Sm3(BO3)S3 (P-1); r2SCAN; S 3p electron count per atom (filled states) 4.7; S 3p-band center vs. VBM (occupied states) -1.82 eV
Sc4Ni2RhGa (R-3m); r2SCAN (remark: metallic, and in good metals electrons carry most of the heat); K/G 2.20; longitudinal wave velocity 5.57 km s⁻¹; shear wave velocity 2.96 km s⁻¹; Debye velocity 3.31 km s⁻¹; θ_Debye 386 K; κph,min 0.98 W/m-K
BaSrGe4 (Immm); r2SCAN; principal EFG component Vzz at the Ba site 2.44 ×10²¹ V/m²; barium electric field gradient (EFG) asymmetry parameter 0.50; unsigned quadrupole coupling constant (QCC) of Ba 13.9 MHz; highest NQR transition frequency for Ba 7.26 MHz; principal EFG component Vzz at the Sr site -3.05 ×10²¹ V/m²; strontium electric field gradient (EFG) asymmetry parameter 0.92
RhS2Br12 (R-3m); r²SCAN+rVV10; Rh 4d electron count per atom (filled states) 7.7; mean energy of the filled rhodium 4d states measured from the Fermi level -2.36 eV; S 3p electron count per atom (filled states) 3.7; Br 4p electron count per atom (filled states) 5.1; mean energy of the filled bromine 4p states measured from the Fermi level -2.01 eV
Cs2BaSnO4 (I-4); r²SCAN+rVV10; Cs 5p electron count per atom (filled states) 5.9; Cs 5p-band center vs. VBM (occupied states) -7.23 eV; Ba 5p electron count per atom (filled states) 5.9; Ba 5p-band center vs. VBM (occupied states) -10.30 eV; Sn 5s electron count per atom (filled states) 0.7; Sn 5s-band center vs. VBM (occupied states) -4.76 eV
Y3Mg2Ga (P-3m1); r2SCAN; ΔHf -0.30 eV atom⁻¹
K3CmSi2O7 (P6_3/mmc); r2SCAN; total moment μ_tot 7 μB per formula unit; magnetization 0.38 T
Pt7Al2Sn (I4/mmm); r2SCAN; C11 269 GPa; C12 165 GPa; C13 165 GPa; C33 265 GPa; C44 61.0 GPa; C66 87.7 GPa
CaCu5-type YbNi5; r2SCAN; absorptive part of the interband relative permittivity at 3 eV 12; absorptive part of the interband relative permittivity at 5 eV 5.9
Zr3Co6Si2 (Im-3m); r2SCAN; mean atomic volume 13.6 Å^3/atom
Ti5B2Bi (I4/mcm); r2SCAN; worst-axis ρ0λ 23.7 ×10⁻¹⁶ Ω m²; spin polarization P of the electric current 30 %
Ni4Zn8In (I4/mmm); r2SCAN; CIELAB lightness L* 79; CIELAB a* (+ red, − green) -1; b* 1; C*ab 1
V4AlC2P (P-6m2); r2SCAN; minimum V–C interatomic distance 2.01 Å; minimum V–P interatomic distance 2.38 Å; minimum V–Al interatomic distance 2.74 Å
HfZr3Nb (P-1); r2SCAN; ΔHf 0.08 eV atom⁻¹
LaNiPoO6 (C2); r²SCAN+U; La 5d electron count per atom (filled states) 1.0; La 5d-band center vs. VBM (occupied states) -3.02 eV; La 4f electron count per atom (filled states) 0.2; La 4f-band center vs. VBM (occupied states) -1.97 eV; Ni 3d electron count per atom (filled states) 8.0; Ni 3d-band center vs. VBM (occupied states) -3.34 eV
Fe6CoRh5 (Immm); r2SCAN; free-carrier plasma frequency 5.04 eV; r.m.s. Fermi speed 4.01 ×10⁵ m/s; ρ·λ 11.3 ×10⁻¹⁶ Ω m²; minimum plasma frequency 4.91 eV; ħω_p (max) 5.19 eV; ρλ product along the best axis 10.0 ×10⁻¹⁶ Ω m²